DFT results

rock-salt NaBr (110) in Fm3̄m, top layer NaBr, then NaBr by r2SCAN+rVV10 → E_surf 0.4 J m-2; vs lab value: NaBr (Fm-3m): surface energy = 0.178 J/m² ((001) face, extrapolated to 0 K, cleavage or contact angle)
graphite (C) in P6₃/mmc, (0001) facet, top layer C, then C by r2SCAN+rVV10 → E_surf 0.2 J m-2; vs lab value: surface energy = 0.11 J/m² (graphite, (0001) face, basal plane, approximate)
Y₃IrGa₃ (010) in C2/m, top layer Y₃IrGa₃, then Y₃IrGa₃ by r2SCAN → E_surf 1.5 J m-2
YAlGe (010) in Cmcm, top layer Y, then Ge by r2SCAN → E_surf 1.4 J m-2
Ni2Si3 in P63/mmc, (10-13) surface, ending in Ni over NiSi by r2SCAN → E_surf 1.6 J m-2
CsSO₃F (010) in P2₁/c, top layer OF, then Cs by r2SCAN → E_surf 0.1 J m-2
Rb₂PtS₂ (010) in Immm, top layer S, then Rb₂Pt by r2SCAN+rVV10 → E_surf 0.7 J m-2
Zr₂CoH₅ (001) in P4/ncc, top layer CoH (out of CoH₂), then 4 H by r2SCAN → E_surf 1.5 J m-2
SrBeF₄ (010) in P2₁/c, top layer SrF, then F by r2SCAN → E_surf 0.7 J m-2
ErCu₄Au (110) in F4̄3m, top layer a half layer of Cu, then ErCu₂Au by r2SCAN → E_surf 1.7 J m-2
W₆PCl₁₇ (100) in C2, top layer Cl, then 3 Cl by r2SCAN+U+rVV10 → E_surf 0.1 J m-2
Sb₃Se₄ (101̄1) in R3̄m, top layer Se, then Sb, Se and Sb by r2SCAN+rVV10 → E_surf 0.3 J m-2
V3C2 in R-3c, (10-10) surface, ending in V3C2 over V3C2 by r2SCAN → E_surf 3.6 J m-2
Nb₄SiTe₄ (010) in Pbam, top layer Te, then Te and Nb by r2SCAN+rVV10 → E_surf 0.1 J m-2
Rb₂UF₆ (010) in Cmcm, top layer 2 F, then 2 Rb by r2SCAN+U → E_surf 0.3 J m-2
Ge2SiAs3 in C2/m, (20-1) surface, ending in As over As and As by r2SCAN+rVV10 → E_surf 0.2 J m-2
BaTeO₄ (001) in P2₁/c, top layer O, then Ba by r2SCAN → E_surf 0.5 J m-2
NdRu₂Ge₂ (101) in I4/mmm, top layer Ge, then Ru by r2SCAN → E_surf 1.9 J m-2
foordite (SnNb₂O₆), (110) facet, top layer O, then Sn, a half layer of O, Nb, 2 O and O by r2SCAN → E_surf 0.8 J m-2
Al₂GeO₅ (100) in Cmcm, top layer Al₂GeO₅, then Al₂GeO₅ by r2SCAN → E_surf 1.2 J m-2
CdSbS₂Br (100) in C2/m, top layer Sb, then S by r2SCAN → E_surf 0.2 J m-2
BaSb₂ (102̄) in P2₁/m, top layer Sb, then BaSb by r2SCAN+rVV10 → E_surf 0.5 J m-2
Bi₂O₂(SO₄) in C2/c, (001) facet, top layer Bi, then O by r2SCAN → E_surf 0.5 J m-2
Ca₄ZrTi₃Si₄O₂₀ (011̄) in P1̄, top layer O, then O and Ca₂Si₂O₂ by r2SCAN → E_surf 1.3 J m-2